compound  symmetry  method  remark  formation energy [eV/atom]
BaSb  C2/m, no. 12  SG4  -  -0.94
HfAu5  P-62m  DFT (r2SCAN)  -  -0.31
La2AsN  P4/mmm  DFT (r2SCAN)  -  -1.33
Y2AgGe  Amm2, no. 38  DFT (r2SCAN)  -  -0.68
Y2Ga  I4/mcm, no. 140  hybrid DFT (HSE06)  doubtful: it includes the strain energy of another functional's geometry  -0.47
NbMoRhAl5  Pmm2, no. 25  hybrid DFT (HSE06)  doubtful: it includes the strain energy of another functional's geometry  -0.49
Ga7NP6  I-4m2, no. 119  DFT (PBEsol)  -  -0.34
Sr3GaO  Pm-3m, no. 221  DFT (PBEsol)  -  -1.27